Calculated properties

* gaseous Ta(NtBu)F2, name: (tert-butylimido)difluorotantalum: binary-encounter-Bethe (BEB) theory on Hartree-Fock orbitals with an ωB97M-V threshold (remark: not checked against measurements; Hartree-Fock's electronic state may differ from DFT's) σ_ion (total, electron impact, 10 eV) 0.178 Å², σ_ion (total, electron impact, 12 eV) 0.686 Å², σ_ion (total, electron impact, 15 eV) 1.92 Å², σ_ion (total, electron impact, 20 eV) 5.39 Å², σ_ion (total, electron impact, 30 eV) 11.2 Å², σ_ion (total, electron impact, 50 eV) 16.3 Å²